DFT results

YSn (Cmcm) | DFT (r2SCAN) | shear elastic modulus: 37 GPa | E-modulus: 95 GPa
CoNiB (Fmmm), (111) surface plane | DFT (r2SCAN) | E_vac − EF: 4.73 eV
Mo3Ge2 (Cmme) | DFT (r2SCAN) | E_form: -0.05 eV atom⁻¹
NiCu6Sn (Pmmn), no spin | DFT (r2SCAN) | E_form: -0.04 eV atom⁻¹